Simulation summary

C3Si5 (Pmm2, no. 25)
functional: vdW-DF3-opt1
density of states N(E) averaged over approximately EF ± 0.2 eV: 0.208 states/eV per atom

FeCo2Al3 (I4/mmm), I4/mmm order with 67% unlike pairs
functional: r²SCAN
E_f: -0.4 eV/atom

TiB3 (R-3m, no. 166)
functional: PBEsol
calculated bandgap energy: 0.0 eV

Ti5FeZn4 (P4/mmm, no. 123)
functional: SevenNet-l3i5 (machine-learned potential)
remark: doubtful: it relaxed to a cell whose proportions differ from the given one's by over 8%
E_f: -0.3 eV/atom

CsCN5O2 (Cc, no. 9), on the lattice of RbCN5O2
functional: PBEsol
calculated bandgap energy: 2.7 eV

Ba3SrMg4 (P4/mmm), -1.5% uniaxial strain along [001]
functional: r²SCAN
calculated bandgap energy: 0.0 eV

HgSnBi2 (P4/mmm, no. 123)
functional: PBEsol
atomic volume: 28 Å³/atom

C26H10N4Te4 (P-1, no. 2)
functional: r2SCAN+D3(BJ)
remark: doubtful: the gap is so narrow that the bands may be crossed or inverted
calculated Eg^dir: 0.215 eV